{"formula": "In₂Ga₂As₃Sb", "sg": "P3m1", "xc": "PET-OMat-S (machine-learned potential)", "G_Hill [GPa]": 26.94, "aggregate Young's modulus Y (VRH) [GPa]": 68.18, "single-crystal elastic constant C11 [GPa]": 85.97, "single-crystal elastic constant C12 [GPa]": 34.66, "single-crystal elastic constant C13 [GPa]": 22.41, "single-crystal elastic constant C33 [GPa]": 105.6}
{"formula": "strontium copper indium sulfide SrCu₃InS₄", "sg": "Ama2", "xc": "r2SCAN", "a-axis lattice constant [Å]": 10.43, "b [Å]": 10.54, "c [Å]": 6.620, "density [g/cm³]": 4.758, "average nearest-neighbour interatomic distance [Å]": 2.395}